Calculated properties

rutile magnesium fluoride, gallium incorporated on the magnesium sublattice by r2SCAN → distance from the Ga atom to its nearest neighbour, F (charge -1) 2.25 Å, displacement of the Ga atom from the lattice site (charge -1) 0.04 Å